First-principles data

compound  space group  case  functional  calculated widest band gap in the vicinity of the Fermi level [eV]  calculated HOMO-LUMO energy gap ΔE_HL [eV]
hexagonal MgNa6O4  P6_3mc  fluorine incorporated on the oxygen sublattice (F_O) (6-fold site), on 1 of 16 sublattice sites  DFT-PBE  1.738  0.000